crystal & symmetry & system & theory & result \\
\hline
Ca$_{3}$Ni$_{6}$Cu$_{2}$Al & C2/m, No. 12 & - & r2SCAN meta-GGA & density of electronic states g(E) within roughly 0.4 eV on either side of the Fermi level 0.607 states/eV per atom \\
Fe5Pt4Ni4 & P-1 & Co substituting for Fe (next to 4 Fe, 3 Ni and 5 Pt), 1 in 10 & r2SCAN meta-GGA & density of electronic states g(E) within roughly 0.4 eV on either side of the Fermi level 0.751 states/eV per atom; near-E$_{F}$ spin polarization -66.42 %; net magnetic moment of the simulation cell (spin only) 38.76 μ_B; largest atomic spin magnetic moment 3.263 μ_B \\
Sc$_{5}$In$_{2}$Al & I4/mmm, No. 139 & neutral Sc$_{i}$ defect, 32-atom cell & DFT (PBEsol) & density of electronic states g(E) within roughly 0.4 eV on either side of the Fermi level 1.138 states/eV per atom \\
HfZr$_{2}$ZnO & Cmc2$_{1}$, No. 36 & - & r2SCAN meta-GGA & density of electronic states g(E) within roughly 0.4 eV on either side of the Fermi level 0.601 states/eV per atom; G$_{H}$ 86.66 GPa; E$_{VRH}$ 217.7 GPa; energy relative to the composition-weighted average of Zr$_{3}$ZnO and Hf$_{3}$ZnO in their Cmcm forms -0.841 meV/atom; Voigt-Reuss-Hill Poisson ratio ν$_{VRH}$ 0.256; polycrystalline longitudinal sound velocity 5.478 km s⁻¹ \\